Crystal, Symmetry, Case, Functional, CBM effective mass [m0]
tetragonal AgAlGeO4, "I-4, no. 82", (001) plane strained biaxially by -2.4%, HLE17, 0.67